* monoclinic TaBiBa2O6: r2SCAN meta-GGA (remark: without LO-TO splitting) top optical phonon 774 cm⁻¹
* LaYMo2N6 (Pm), +1.2% uniaxial strain along [001]: r2SCAN meta-GGA longest distance from Y to its first shell of neighbours 2.440 Å, mean transverse strain -0.355 %
* tungsten mononitride (WN) (Cm, No. 8): DFT (PBEsol) calculated band gap 0.00 eV
* Ga3SiCN3 (Pm): AM05 (remark: doubtful: it includes the strain energy of another functional's geometry) energy of formation -0.62 eV per atom
* PdTa2Si2 (Immm, No. 71): PET-OMAD-S (machine-learned potential) shear modulus (Hill average) 90.17 GPa, Young's modulus (Hill average) 235.1 GPa, Poisson's ratio (Hill average) 0.304, longitudinal speed of sound in a polycrystal 5.232 km/s, transverse speed of sound in a polycrystal 2.777 km/s, elastic Debye temperature 375.5 K
* RhTi3 (Fm-3m, No. 225): MACE-MPA-0 (machine-learned potential) (remark: not the ground state; without LO-TO splitting) top optical phonon 207 cm⁻¹
* SnAgPdHf (F-43m, No. 216): DFT (PBEsol) volume 18.1 Å³ per atom
* zirconium monosulfide (ZrS) (P4/nmm, No. 129), ε_biax = +2% in the (001) plane: r2SCAN meta-GGA density of states within about 0.2 eV of the Fermi level 0.663 states/eV per atom, mean in-plane stress, positive in tension 5.745 GPa
* AgYBaTe3 (Cmcm, No. 63): r2SCAN meta-GGA bulk modulus 38 GPa
* MgSrCa2 (Cmmm, No. 65): SG4 volume 39.1 Å³ per atom
* NbW (Fd-3m): PET-OMat-S (machine-learned potential) volume 17.1 Å³ per atom
* Mo3TeS2Se3 (Cm, No. 8): GW (G0W0@HSE06) calculated band gap 1.35 eV
* CaB2S4 (Cccm, No. 66): DFT (PBEsol) volume 17.4 Å³ per atom
* Ag3ZnPt4La2 (C222, No. 21): HSE06 hybrid DFT volume 20.6 Å³ per atom
* CdCa4SrSe6 (C2/m, No. 12): DFT (PBEsol) mean electron mass 0.24 electron masses
* Ga2Ni2YC (P4/mmm, No. 123): WC (remark: doubtful: it includes the strain energy of another functional's geometry) energy of formation -0.35 eV per atom